Calculated properties

CsRbPt3S4 [#42] / PBEsol / Rb–neighbour distance averaged over the 17 closest atoms: 3.773 Å